Calculated properties

Within ωB97M-V//r2SCAN+rVV10, the reaction Zr(NMe2)* + F* + Ga(NMe2)3(g) → Zr(NMe2)2* + GaF(NMe2)2(g) at a top Zr atom (originally bonded to 6 F; already out on the surface, 6.4 Å from its lattice site) on fluorinated monoclinic ZrO2(-111), with 18.0 F per nm² (in a rebuilt form of the surface, 1.33 nm² cell) (remark: not checked against measurements; includes a rearrangement of the surface; the surface has many rebuilt forms, and lower ones may exist; the surface is metastable, as it has a lower form) is found to have an energy of reaction for ligand uptake of 0.26 eV.
Within RPBE//r2SCAN+rVV10, the reaction AlCl3(N2H4)* + N2H4(g) → AlCl3(N2H4)2* at a top Al atom (originally bonded to 3 O) on clean α-Al₂O₃(0001) (periodic surface cell, 1.37 nm² in area) (remark: not checked against measurements; a state may be metastable) is found to have an energy of reaction for ligand uptake of -1.47 eV.
The reaction Al(NH2)* + F* + NH3(g) → Al(NH2)2* + HF(g) at the added Al atom (originally bonded to 5 F) on α-AlF₃(011̄2) with one extra AlF₃ formula unit (periodic surface cell, 1.92 nm² in area) was studied in rev-vdW-DF2//r2SCAN+rVV10 (remark: not checked against measurements), where its energy of reaction for ligand uptake equals 0.38 eV.
Within RPBE//r2SCAN+rVV10, the reaction Hf(C2H5)2* + F* + Zn(C2H5)2(g) → Hf(C2H5)3* + ZnF(C2H5)(g) at a top Hf atom (originally bonded to 6 F) on (1̄11) HfF₄ (periodic surface cell, 1.78 nm² in area) (remark: not checked against measurements) is found to have an energy of reaction for ligand uptake of 1.83 eV.